{"formula": "hydroxylated α-cristobalite SiO2(101) (single silanols, 4.9 OH/nm²)", "case": "band of the O-H stretch of hydrogen-bonded OH bonded to Si (one mode per cell) at the reacting site before the step O-MoCl4* + BEt3 → O-MoEtCl3* + BEt2Cl (earlier: MoCl5 binds at O-H and loses Cl as HCl), 1.6 nm² supercell", "xc": "GGA-PBEsol", "remark": "such values missed their lab check in r2SCAN+rVV10", "vibrational frequency in the harmonic approximation [cm⁻¹]": 3425}
{"formula": "adsorbate-free Ru(0001)", "case": "band of the rock of CH3 bonded to N (mixed with the antisymmetric N-C stretch of CH3 bonded to N; the 3rd highest in wavenumber of 4 such; one mode per cell) at the reacting site after the step Ta(NMe2)5 → Ta(NMe2)4* + NMe2*, 1.0 nm² supercell", "xc": "rev-vdW-DF2", "remark": "such values missed their lab check in r2SCAN+rVV10; the product may have lower forms", "vibrational frequency in the harmonic approximation [cm⁻¹]": 1007}
{"formula": "monoclinic HfO2", "case": "complex formed by a vacancy on the O sublattice and a W-for-Hf substitution, on O bonded to 3 Hf at 2.08 Å on average, magnetization 3 μB per cell at charge -1 and 2 μB per cell at charge -2", "xc": "HISS", "remark": "the spin is unsure; such values missed their lab check", "relaxation energy in charge state -1, from the equilibrium geometry of charge state -2 [eV]": 1.07, "Huang–Rhys factor S for relaxation in charge state -1 from the geometry of charge state -2": 36, "1D effective phonon energy ħΩ, charge -1, -1/-2 CCD [meV]": 24, "relaxation energy in charge state -2, from the equilibrium geometry of charge state -1 [eV]": 1.11, "Huang–Rhys factor S for relaxation in charge state -2 from the geometry of charge state -1": 32, "1D effective phonon energy ħΩ, charge -2, -1/-2 CCD [meV]": 29}
{"formula": "the aqueous cleavage of the Si-N bond of Si(OSi(OH)3)(OH)2-NHSiH3 (a cluster model of nitride with silica on it) by OH⁻ with N(CH3)4⁺", "case": "3 further explicit waters, etchant at 1 mol/L, its parts already together, associative path", "xc": "B3LYP-D4/C-PCM", "remark": "this method missed its lab check; ωB97M-V's Si-N barriers are far below those from measured etch rates", "increase in Gibbs energy at 25 °C across the pair of points setting the barrier in ωB97M-V [kJ/mol]": 68.9}
{"formula": "hexagonal BN", "case": "complex formed by a N antisite on the B site and an Al-for-B substitution, using measured cell parameters, net charge +2", "xc": "r²SCAN", "remark": "such values missed their lab check", "N 1s XPS binding energy shift from the pristine host (initial-state approximation, one atom 1.0 Å away from the defect center) [eV]": 4.48, "initial-state N 1s BE shift vs. pristine bulk (one atom at 1.8 Å from the defect center, lower-valued of 2 distinct environments there) [eV]": 0.76, "initial-state N 1s core-level binding energy shift relative to the pristine crystal for an atom 1.8 Å from the defect center (higher value of 2 inequivalent site types at that distance) [eV]": 9.89, "N 1s XPS binding energy shift from the pristine host (initial-state approximation, one atom 2.2 Å away from the defect center) [eV]": 5.14, "N 1s XPS binding energy shift from the pristine host (initial-state approximation, one atom 2.4 Å away from the defect center) [eV]": 0.32, "N 1s XPS binding energy shift from the pristine host (initial-state approximation, one atom 2.8 Å away from the defect center) [eV]": 2.93}
{"formula": "GaN (wurtzite), Mg content 16.7% and Ti content 16.7% of cation sites", "case": "(0001) layer biaxially strained by +2%, one Ga32Mg8Ti8N48 quasirandom cell, no configurational averaging", "xc": "GGA-PBEsol", "remark": "not checked against measurements", "unit-cell edge length a [Å]": 3.297, "lattice parameter c [Å]": 5.101}
{"formula": "α-Al2O3", "case": "complex formed by an O interstitial and an Y-for-Al substitution, charge state 0", "xc": "r²SCAN", "remark": "such values missed their lab check", "O 1s XPS binding energy shift from the pristine host (initial-state approximation, one atom 2.9 Å away from the defect center) [eV]": -0.33, "average change in oxygen 1s binding energy from its perfect-crystal value for 2 atoms 3.2 Å from the defect center (initial-state approximation) [eV]": -0.34, "O 1s XPS binding energy shift from the pristine host (initial-state approximation, one atom 3.3 Å away from the defect center) [eV]": -0.13, "O 1s XPS binding energy shift from the pristine host (initial-state approximation, one atom 3.4 Å away from the defect center) [eV]": 0.08, "O 1s XPS binding energy shift from the pristine host (initial-state approximation, one atom 3.7 Å away from the defect center) [eV]": -0.45, "O 1s XPS binding energy shift from the pristine host (initial-state approximation, one atom 3.9 Å away from the defect center) [eV]": -0.45}
{"formula": "bare AlN(10-10) surface", "case": "Xe atom (bonded to Al of the surface) of reacted XeF2 (split into Xe (on Al) and 2 × F (on Al)), 1.08 nm⁻² coverage", "xc": "r2SCAN ΔSCF on r2SCAN+rVV10 geometries", "remark": "its lab check passed, but had no case like this; other products may be lower", "Xe 3d5/2 core ionization energy (relative to the vacuum level of the surface with no adsorbate, calibrated using one experimental peak) [eV]": 675.62}
{"formula": "bare Ti(0001)", "case": "ordered monolayer of the carboxylic acid C13H26O2 (R-COOH → RCOO* + ½ H2, R = dodecyl), 3.85 molecules per nm², 2 per cell", "xc": "rev-vdW-DF2", "remark": "this kind of calculation missed its lab check; r2SCAN+rVV10's magnetism here may be an artefact; such tilts were far too large; a carboxylate has bent over, and binds through its carbon too; without spin, though the layer may be magnetic", "average angle between the molecular tails and the surface normal [deg]": 46.5}
{"formula": "O2 interstitial in amorphous Ga-Zn oxide with a cation ratio of Ga:Zn = 5:1", "case": "void-adjacent site where it sits as triplet O2 in charge state 0, neither O bonded to a metal, E_F at the CBM, relative to O2 gas", "xc": "HSE06 (relaxed in HSE06)", "remark": "a learned potential made the glass; not checked against measurements, and a related check on crystals missed; without dispersion; one site in one model", "defect formation energy E^f[X^q] for q = 0 [eV]": 1.19, "defect formation energy E^f[X^q] for q = -2 [eV]": -0.92}
{"formula": "(2×2) reconstruction of clean InAs(111)B", "case": "reaction Si2H6(g) → SiH3* + SiH3* (dissociative adsorption) at two atoms of one trimer (bare As and bare As), surface cell area 1.92 nm²", "xc": "rev-vdW-DF2//r2SCAN+rVV10", "remark": "not checked against measurements", "precursor-state adsorption energy before reaction (negative = bound) [eV]": -0.36, "E(product) − E(separated reactants) [eV]": -0.44}
{"formula": "Ge(111) with one F bonded to every outermost Ge atom", "case": "etch step (*Ge)3GeF + MeOH(g) → (*Ge)3Ge(OCH3) + HF(g) (MeOH replacing F), surface unit cell of 1.25 nm²", "xc": "RPBE//r2SCAN+rVV10", "remark": "not checked against measurements", "adsorption energy of the unreacted molecule (negative = exothermic) [eV]": 0.10, "energy change of reaction, separated reactants to products after desorption [eV]": 0.21, "ΔE_rxn (separated reactants → adsorbed products, before desorption) [eV]": 0.27, "desorption energy of the product molecule [eV]": -0.06}
{"formula": "β-Si3N4(10-10) with 4.5 NH2 and 4.5 NH per nm²", "case": "band of the N-H stretch of hydrogen-bonded NH bonded to two Si (one mode per cell) at the reacting site after the step N-H* + SiMe3(NMe2) → N-SiMe3* + HNMe2, 1.3 nm² cell", "xc": "rev-vdW-DF2", "remark": "not checked against measurements; the product may have lower forms", "IR intensity per cell with the field normal to the surface [km/mol]": 1.0}
{"formula": "amorphous oxide with a metal composition of In:Ga:Zn = 1:4:1", "case": "O atom (neighbours Ga at 1.87 Å (which has 4 O), Ga at 2.04 Å (6 O), In at 2.08 Å (5 O)), undefected host, quenched structure no. 2, broadening width 1 eV, energies corrected to reproduce the experimental peak in ZnO", "xc": "LAK with a full core hole on r2SCAN geometries", "remark": "not checked against measurements; a learned potential made the glass", "peak absorption cross section at the oxygen K edge (1st peak out of 3) [Mb]": 1.15, "cross section at the 2nd of 3 maxima in the O K-edge NEXAFS [Mb]": 0.63, "σ_abs at the 3rd of 3 O K-edge peaks [Mb]": 0.43}
{"formula": "c-Si", "case": "complex formed by a substitutional C atom and a substitutional Bi atom, charge 0, spin 1/2, about C3v symmetry, nucleus: Si with 4 Si at 2.35 to 2.36 Å, 3.45 Å from the atom with the most spin, mean of 3 alike", "xc": "PBEsol on HSE06 geometries", "remark": "the isotropic part lacks core polarization", "Fermi-contact hyperfine coupling a for silicon-29 [MHz]": -10.0, "silicon-29 dipolar hyperfine coupling constant (A∥ − A_iso)/2 [MHz]": -0.69}
{"formula": "isolated In adatom at a close-packed step edge of Cu(100)", "xc": "transition-state theory on RPBE with r2SCAN+rVV10's prefactor", "remark": "the same calculation in r2SCAN+rVV10 missed its lab check on barriers", "jump rate per path over the step edge to the lower terrace at 25 °C [s⁻¹]": 1.2e+07, "jump rate per path over the step edge to the lower terrace at 100 °C [s⁻¹]": 1.3e+08, "jump rate per path over the step edge to the lower terrace at 250 °C [s⁻¹]": 2.1e+09, "jump rate per path over the step edge to the lower terrace at 400 °C [s⁻¹]": 9.5e+09}
{"formula": "thermal ALD growth of Mo on the Mo(321) surface by alternating Mo(η6-C6H5Et)2 and O2 pulses", "case": "doses: 10 Pa for 2 s then 100 Pa for 10 s, with 5 s purges, PhEt: ethylbenzene", "xc": "a mean-field microkinetic model on rev-vdW-DF2 (worse than guessing on published processes)", "remark": "this model missed its lab check; the growth of metal is probably false, as such processes give oxides; every site acts as a step edge in the model; the precursor already loosens a ligand as it lands; the model has no sink for the precursor's carbon, so any that stays limits growth; saturation is unsure, as dense layers rebuild the surface; rests on which adsorbates are assumed to crowd each other; the precursor may go on decomposing, so the real window may end far lower; the film may be impure; by-products leave only because the model's crowding weakens their binding; near this end, the lack of growth may be false, as a ligand can't leave in the model", "low-temperature edge of the ALD window for temperatures scanned from 50 to 400 °C [°C]": 350}
{"formula": "amorphous In-Ga-Zn oxide (In:Ga:Zn = 3:1:1)", "case": "O atom (bonded to 4 In; 3.43 Å from the defect) at an O vacancy (charge +2; the missing O was bonded to 3 In; nearest metals In at 2.2 Å, In at 2.5 Å, In at 3.1 Å, Ga at 3.5 Å and In at 3.5 Å)", "xc": "LAK on r2SCAN geometries", "remark": "such values missed their lab check; a learned potential made the glass", "¹⁷O NMR quadrupolar coupling parameter C_Q [MHz]": -1.72}
{"formula": "monoclinic ZrO2", "sg": "P2_1/c", "case": "complex formed by an Y-for-Zr substitution and a Cl-for-O substitution, charge state +1, total spin 1/2, O site with CN = 3 (avg. O–Zr 2.09 Å), point group ≈ C1", "xc": "PBEsol on HSE06 geometries", "remark": "this charge is never the stable one", "net unpaired spin on all chlorine atoms combined [electrons]": 0.17, "net unpaired spin on all oxygen atoms combined [electrons]": 0.84, "net unpaired spin on all yttrium atoms combined [electrons]": 0.00, "net unpaired spin on all zirconium atoms combined [electrons]": -0.01}
{"formula": "zinc-blende GaAs", "sg": "F-43m", "case": "Cr on Ga's site, charge 0, spin 3/2, about C3v symmetry, nucleus: Ga with 4 As at 2.45 to 2.47 Å, 3.99 Å from the atom with the most spin, mean of 6 alike", "xc": "HSE06", "remark": "the isotropic part lacks core polarization", "⁶⁹Ga A-tensor eigenvalue of least magnitude [MHz]": 20.5, "middle principal value of A(⁶⁹Ga) by magnitude [MHz]": 20.9, "largest-magnitude principal value of the ⁶⁹Ga hyperfine tensor [MHz]": 21.7}
{"formula": "monolayer MgBr2 on monolayer HfSe2 (parallel, AbC AbC stacking)", "case": "anion positions in capital letters, lowest plane first, strained to remove the lattice mismatch", "xc": "r2SCAN+rVV10", "remark": "not checked against measurements", "d_int (distance between the layers' facing atomic planes) [Å]": 3.244, "electrostatic potential difference (vacuum above minus vacuum below) [mV]": 111.2, "in-plane rigid-layer mode frequency [cm⁻¹]": 14.3, "layer-breathing phonon frequency with the layers treated as rigid [cm⁻¹]": 28.7, "electron transfer from the bottom layer to the top layer [×10¹² cm⁻²]": -2.53}
{"formula": "Ta2N", "sg": "P-3m1", "case": "unsupported 3.92-nm-thick nanosheet with (0001) faces, made, slab of 24 atomic planes cleaved to leave Ta 1.26 Å above the underlying N plane on each face, conduction along [11-20] at 300 K", "xc": "r²SCAN", "remark": "not checked against measurements", "ballistic conductance normalised to width [G₀/nm]": 26.8, "ballistic Landauer conductance per cross-sectional area G/A [×10¹⁵ S/m²]": 0.530, "ballistic conductance per area normalized to the bulk value": 0.753, "σ/σ_bulk (same constant τ)": 0.588}
{"formula": "Si-doped antipolar o-Hf0.5Zr0.5O2 (Pbca) with Si on 3.12% of cation sites and 3.12% of O sites vacant without charge compensation", "case": "unstressed, disorder represented by a single Zr16Hf15SiO62 quasirandom cell", "xc": "HSE06 on r2SCAN+rVV10 geometries", "remark": "not checked against measurements; an electronic state is unsure", "calculated band-gap energy (counting any defect levels) [eV]": 1.4}
{"formula": "bare Au(111)", "case": "ordered monolayer of the carboxylic acid C7H5F9O2 (R-COOH → RCOO* + ½ H2, R = 1H,1H,2H,2H-perfluorohexyl), 2.75 molecules per nm², 1 per cell", "xc": "optB88-vdW on rev-vdW-DF2 geometries", "remark": "not checked against measurements; noisy by about 0.05 eV; without the herringbone reconstruction", "bare-surface work function Φ_0 [eV]": 5.49}